Crystal & Space group & Case & Functional & Result \\
\hline
TaTiSi2 & No. 38 & - & DFT-PBEsol & lowest ω_opt(Γ) (< 0 if imaginary) 161.3 cm⁻¹; total EPC strength λ 0.450; electron mean free path λ (300 K) 5.173 nm \\
Ta3Ti3CN2 & P3m1 & - & r2SCAN+SOC & electronic DOS in a window of about ±0.2 eV centered on the Fermi energy 0.454 states/eV per atom \\
BaCa2S3 & Immm & - & DFT-r2SCAN & calculated energy gap 2.65 eV \\
TaNbW2Mo8 & No. 2 & biaxially strained by +2.4% in the (100) plane, cell otherwise fixed & DFT-r2SCAN & mean distance to the closest neighbouring atom 2.760 angstrom; shortest Ta–neighbor distance in the first coordination shell 2.787 angstrom; distance from tantalum to the furthest atom in its first coordination sphere 2.845 angstrom \\